First-principles data

Formula	Symmetry	Theory	E_f [eV/atom]
Ni9GeSb2	P4/mmm	r2SCAN meta-GGA	-0.13